| compound | space group | method | mean density of states in a window of roughly ±0.2 eV centred on EF [states/eV per atom] |
|---|---|---|---|
| Cs1 Hf1 I3 | No. 194 | LDA | 0.541 |